Calculations on a zinc atom occupying an iridium lattice site in CuNi$_{6}$Ir in P4/mmm (1 in 4) with r2SCAN yield an average DOS within approximately ±0.4 eV of the Fermi level of 0.981 states/eV per atom, a DOS spin polarization near E$_{F}$ of -53.29 %, a net spin magnetic moment per cell of 18.52 Bohr magnetons and a largest on-site spin moment of 1.022 Bohr magnetons.

Calculations on Pd$_{5}$YMgP$_{2}$ in P4/mmm with r2SCAN yield an average DOS within approximately ±0.4 eV of the Fermi level of 0.248 states/eV per atom, a G$_{H}$ of 57.27 GPa, a polycrystalline Young's modulus (Hill) of 151.9 GPa, a stiffness matrix element C11 of 212.7 GPa, a stiffness matrix element C12 of 91.36 GPa and a stiffness matrix element C13 of 124.9 GPa.

Calculations on neutral antisite bismuth on the antimony sublattice in BiPt$_{2}$Sb in P$\bar{6}$m2 (32-atom cell) with PBEsol yield an average DOS within approximately ±0.4 eV of the Fermi level of 0.485 states/eV per atom.

Calculations on WMoC in P-3m1 with HISS yield an average DOS within approximately ±0.4 eV of the Fermi level of 0.384 states/eV per atom.

Calculations on GaTi$_{2}$C MAX phase in P6$_{3}$/mmc with AM05 yield an average DOS within approximately ±0.4 eV of the Fermi level of 0.392 states/eV per atom.

Calculations on Al$_{7}$GaSr$_{2}$ in P$\bar{4}$m2 with PBEsol yield an average DOS within approximately ±0.4 eV of the Fermi level of 0.273 states/eV per atom.

With AM05, we obtain for Ag substituting for Ir in Nb3Ir in Pm-3n (1 in 8) an average DOS within approximately ±0.4 eV of the Fermi level of 0.831 states/eV per atom.

With rVV10, we obtain for an iodine atom occupying a sulfur lattice site in 1T-titanium disulphide in P$\bar{3}$m1 (1 in 18) an average DOS within approximately ±0.4 eV of the Fermi level of 0.454 states/eV per atom.

With LDA, we obtain for Sn substituting for Si (site 2 of 2) in Ca2AgSi3 in Fmmm (1 in 12) an average DOS within approximately ±0.4 eV of the Fermi level of 0.250 states/eV per atom.

Calculations on a lanthanum atom occupying a molybdenum lattice site in δ1-molybdenum mononitride (25% La) with r2SCAN yield an average DOS within approximately ±0.4 eV of the Fermi level of 0.341 states/eV per atom.

With HSE06+D3(BJ), we obtain for W$_{2}$NbS$_{3}$Se$_{3}$ in P3m1 an average DOS within approximately ±0.4 eV of the Fermi level of 0.212 states/eV per atom.

Calculations on Cu$_{5}$Co$_{4}$ in I4/mmm with vdW-DF-C09 yield an average DOS within approximately ±0.4 eV of the Fermi level of 0.881 states/eV per atom, a DOS spin polarization near E$_{F}$ of -63.40 % and a largest on-site spin moment of 1.587 Bohr magnetons.